First-principles data

HSE06 run on HfZrO4 in Pc, Ti on Hf's site next to interstitial H, an ordered alloy, in its lowest form at each charge (remark: the supercell may bias an open shell's anisotropy; not checked against measurements) finished: lowest principal elastic dipole moment at charge 0 (positive sign: defect expands the lattice) = -3.2 eV, median of the three elastic dipole tensor eigenvalues for the defect with charge 0 (positive when the crystal tends to expand) = -0.3 eV, largest principal value of the elastic dipole tensor in charge state 0 (positive for lattice expansion) = 2.3 eV
rev-vdW-DF2//r2SCAN+rVV10 run on bare C54-phase TiSi2(001), inhibitor layer of butanal (bound by butanal → C4H7O* + H*), simulation cell cross-section 1.57 nm² (remark: r2SCAN+rVV10 missed its lab check on layers' densities and losses; the slab has a lower form) finished: ΔE per molecule added, θ = 1.3 → 1.9 nm⁻² = -1.73 eV, ΔE per molecule added, θ = 1.9 → 2.6 nm⁻² = -1.36 eV, ΔE per molecule added, θ = 2.6 → 3.2 nm⁻² = -1.27 eV, ΔE per molecule added, θ = 3.2 → 3.8 nm⁻² = -0.82 eV, ΔE per molecule added, θ = 3.8 → 4.5 nm⁻² = -0.43 eV
r2SCAN run on non-crystalline In–Ga–Zn oxide with [In]:[Ga]:[Zn] = 3:1:2, In atom (bonded to 5 O; 3.51 Å from the defect) at interstitial H (charge -1; as H on metal; nearest metals In at 1.7 Å, Zn at 2.4 Å, Zn at 2.4 Å, Zn at 2.5 Å and In at 2.8 Å) (remark: not checked against measurements; a learned potential made the glass; usually not the lowest form at this charge; without the cell's charged background, about 0.2 eV higher per unit of positive charge; with the core hole its sign may differ) finished: initial-state ΔBE(In 1s) vs. the In mean in the defect-free film = 0.18 eV, initial-state In 1s core-level binding energy shift relative to the same atom in the defect-free structure = -0.07 eV
r2SCAN+rVV10//rev-vdW-DF2 run on atomic carbon on the Si-terminated (011) face of PtSi (axes b < a < c), cell cross-section 1.58 nm^2 (remark: not checked against measurements) finished: average formation energy per adsorbate at a coverage of 0.6 nm⁻², relative to gas-phase CH4 and H2 = 3.51 eV, average formation energy per adsorbate at a coverage of 2.5 nm⁻², relative to gas-phase CH4 and H2 = 3.20 eV, average formation energy per adsorbate at a coverage of 5.1 nm⁻², relative to gas-phase CH4 and H2 = 3.18 eV
r2SCAN ΔSCF on r2SCAN+rVV10 geometries run on hydroxyl-covered (0001) face of alpha-Al2O3 bearing 15.3 bridged OH groups per square nanometre, surface O atom (bonded to 2 Al, and to B of the adsorbate; 0.1 Å above the adsorbate-free surface's top heavy atom; one of 2 alike) beside the adsorbed product of the step O-H* + O-BCl2* → (O)2BCl* + HCl (earlier: BCl3 binds at O-H and loses Cl as HCl), surface coverage 0.73 nm⁻² (remark: its lab check passed, but had no case like this; the product may have lower forms) finished: O 1s binding energy (referenced to the vacuum level of the adsorbate-free surface, calibrated to one measured line) = 535.49 eV, oxygen 1s core-electron binding energy shift (ΔCEBE) from the same level in the substrate = 1.25 eV, O 1s XPS shift due to initial-state effects, measured from the substrate's own peak = 0.77 eV, final-state contribution to the O 1s core-level shift relative to the substrate peak = 0.48 eV
HSE06-D3(BJ)//r2SCAN+rVV10 run on Cu2O(100) with 5.6 bridging OH per nm² (a model of copper's native oxide), tetrakis(dimethylamido)hafnium adsorbed on a full inhibitor layer of aniline (bound by aniline + OH* → C6H6N* + H2O; 4.2 per nm²), less one molecule per cell,, 1.43 nm² cell (remark: not checked against measurements) finished: molecular ΔE_ads (negative for binding) = -1.01 eV
HSE06 run on P42/nmc-phase ZrO2 whose cation sites are 12.5% Fe and whose O sites are 3.12% vacant, the vacancies compensating the dopant, relaxed lattice parameters and positions (zero stress), one Zr28Fe4O62 SQS, no configurational averaging (remark: not checked against measurements; the tetragonal cell is distorted, and is tetragonal only on average) finished: shortest lattice parameter of the pseudocubic cell = 5.065 Å, intermediate pseudocubic lattice constant = 5.101 Å, longest pseudocubic lattice parameter = 5.149 Å
r2SCAN+rVV10 run on amorphous Si3N4 with 4.3 NH2 and 4.3 NH per nm², reaction N-H* + MoO2Cl2 → N-MoO2Cl* + HCl at a full inhibitor layer of trichloro(propyl)silane (bound by Si(nPr)Cl3 + H* → SiC3H7Cl2* + HCl; 2.6 per nm²), 1.16 nm² cell (remark: not checked against measurements; from a constrained structure, not a true saddle; its edge-sharing tetrahedra may be unusually reactive; one patch of a glass that a learned potential made; the products lie above the transition state; the slab has a lower form) finished: transition-state energy relative to the separated reactants = 0.32 eV
r2SCAN run on wurtzite GaN in P63mc, interstitial Mo, net spin 2 μB at charge +2 and 1 μB at charge +1 (remark: such values missed their lab check) finished: structural relaxation energy of the q = +2 state from the atomic positions of the q = +1 state = 0.66 eV, Huang–Rhys factor S for relaxation in charge state +2 from the geometry of charge state +1 = 34, effective phonon energy ħΩ in charge state +2, along the +2/+1 configuration coordinate = 16 meV, structural relaxation energy of the q = +1 state from the atomic positions of the q = +2 state = 0.59 eV, Huang–Rhys factor S for relaxation in charge state +1 from the geometry of charge state +2 = 31, effective phonon energy ħΩ in charge state +1, along the +2/+1 configuration coordinate = 15 meV
r2SCAN run on Co at the (20-21)[1-210] symmetric tilt grain boundary of hcp Ru, X_Ru substitutional at the GB, distance to GB plane 1.2 Å, one X atom per 0.72 nm² (remark: this method missed its lab check) finished: energy of the segregated solute minus that of the solute on a substitutional site in bulk Ru = -0.34 eV
rev-vdW-DF2//r2SCAN+rVV10 run on initially clean W(110) after adsorption of 14.2 O atoms per nm², reaction O(g) → O(surface), 0.85 nm^2 surface supercell (remark: r2SCAN+rVV10 missed its lab check) finished: mean energy change of the reaction on going from zero to this coverage = -7.14 eV
r2SCAN ΔSCF on r2SCAN+rVV10 geometries run on bare Si(100) p(2×2) surface with tilted dimers, C atom (bonded to 3 H and Si; one of 2 alike) of intact adsorbed SiMe2Cl2, surface coverage 0.85 nm⁻² (remark: not checked against measurements; at best metastable, as a reacted form is lower) finished: core-level C 1s binding-energy shift (relative to C bonded to 3 H and Si in gaseous SiMe2Cl2) = -0.64 eV, initial-state part of the C 1s shift (relative to C bonded to 3 H and Si in gaseous SiMe2Cl2) = 0.88 eV, final-state (screening) part of the C 1s shift (relative to C bonded to 3 H and Si in gaseous SiMe2Cl2) = -1.52 eV
TASK on r2SCAN+rVV10 geometries run on a shorted capacitor of wurtzite Al0.75Sc0.25N (0001) between Zr-ended ZrN(111) electrodes, 8 cation planes thick, ordered alloy with zigzag chains of the rarer cation, rock-salt ZrN strained to fit the film, abrupt single-domain model (remark: not checked against measurements; a band edge is near the Fermi level in r2SCAN+rVV10, so carriers may spill into the film) finished: electric field in the film perpendicular to the interfaces (positive in the polarisation direction) = 7.9 MV/cm
ωB97M-V//ωB97X-D3(BJ) run on gas-phase dissociative ionization e⁻ + HfMeF3 → HfMeF2 + F⁺ + 2 e⁻ (remark: not checked against measurements) finished: thermochemical reaction threshold ΔE(0 K) = 24.56 eV
HSE06 (partly with r2SCAN force constants) + T-matrix and Boltzmann transport run on ZnInGaO4 in R3m, P on Zn's site, ordered model, charge +3, no free-carrier scattering, 1e20 defects/cm³, averaged over directions (remark: the same calculation in r2SCAN missed its lab check on dopants that give free carriers; the defect's scattering is probably a little low; the real, disordered material conducts heat much less well) finished: κph at 300 K for a 20 nm phonon-boundary scattering length = 4.35 W m-1 K-1, κph at 300 K for a 100 nm phonon-boundary scattering length = 6.80 W m-1 K-1, κph at 300 K for a 1000 nm phonon-boundary scattering length = 11.1 W m-1 K-1
r2SCAN-D4//ωB97X-D3(BJ) run on gas-phase dissociation Ti(iPr)Cl3 → TiCl3 + iPr (remark: not checked against measurements) finished: dissociation energy at 0 K = 2.04 eV